[DFT-PBEsol] intermetallic CoRu (P4/mmm): lattice constant a = 2.556 Å, lattice constant c = 3.589 Å, density = 11.33 g/cm³, mean distance to the nearest neighbour = 2.547 Å, shortest distance between two atoms = 2.547 Å
[DFT-PBEsol] Ba2AlTaO6 (P4/mmm), neutral Al vacancy, 40-atom cell: net spin moment of the cell = 3.002 μB, largest spin moment on one atom = 0.286 μB